First-principles data

The (11-20) surface of ferroelectric LiNbO3 (R3c) (5.2 Å film) was studied in DFT (PBE), where its E_vac − E_VBM equals 6.3 eV.

Within PBE+rVV10L, ZnMg₂O₃ (10-10) (P-3m1) (10.4 Å thick layer) is found to have an E_vac − E_VBM of 4.0 eV.

A sheet of WMo2S3Se3 was studied in DFT (PBE) (remark: doubtful), where its E_vac − E_VBM equals 5.6 eV.

Within DFT (PBEsol), a sheet of Mo3WS8 is found to have an E_vac − E_VBM of 5.9 eV.

Within HSE06@PBE, SnPbSe₂ (11-20) (R-3m) (8.5 Å thick layer) is found to have an E_vac − E_VBM of 4.8 eV.

Within DFT (r2SCAN), the (0001) surface plane of geikielite (TiMgO₃) (R-3) (4.7 Å thick layer) is found to have an E_vac − E_VBM of 4.3 eV.

A 2D form of paralaurionite (HPbOCl) (2 layers thick) was studied in DFT-LDA, where its E_vac − E_VBM equals 6.2 eV.

The (100) surface of Si2C (Imm2) (6.5 Å film) was studied in DFT (PBEsol), where its E_vac − E_VBM equals 5.1 eV.